Calculated properties

hydrolytic Zr–N bond cleavage with H3O⁺ in acidic aqueous solution (oxidised zirconium nitride surface modelled as a ZrF3-NH2 cluster), hydrolysis reaction, 3 additional explicit waters, etchant concentration 1 mol/L by ωB97M-V/SMD//B3LYP-D4 (remark: this method missed its lab check; the change with temperature is unreliable; the metal has fewer neighbors than in many solids, so may react far more easily than its film; the metal may hold too few waters; ωB97M-V's barriers on metals are below measured ones) → Gibbs energy barrier at 80 °C (largest rise from the reactants or any minimum reached first) 42.1 kJ/mol, log10 of the Eyring rate per bond in s⁻¹ (80 °C, 1 mol/L of etchant) 6.6, Gibbs energy barrier at 160 °C (largest rise from the reactants or any minimum reached first) 41.5 kJ/mol, log10 of the Eyring rate per bond in s⁻¹ (160 °C, 1 mol/L of etchant) 7.9
HBr attack on an AlCl2(H2O)-AsH2 cluster representing AlAs with Al–As bond rupture in aqueous medium, direct reaction with 1 M pre-associated etchant without forming an adduct, 3 extra explicit solvent waters by ωB97M-V/SMD//B3LYP-D4 (remark: this method missed its lab check; the change with temperature is unreliable; another path, with a much lower barrier, may be taken instead; the metal has fewer neighbors than in many solids, so may react far more easily than its film; the metal may hold too few waters; ωB97M-V's barriers on metals are below measured ones) → Gibbs energy barrier at 80 °C (largest rise from the reactants or any minimum reached first) 37.8 kJ/mol, log10 of the Eyring rate per bond in s⁻¹ (80 °C, 1 mol/L of preassociated etchant) 7.3